Computed values

δ-Al3Ni2 (P-3m1), Cr substituting for Al (6-fold site), 1 in 18
functional: r²SCAN+rVV10
substitutional energy: 2.1 eV

orthorhombic MgSiN2 (Pna2_1), Mg-site Be (Be_Mg), sublattice concentration 1/8
functional: HSE06 hybrid DFT
substitutional energy: 0.5 eV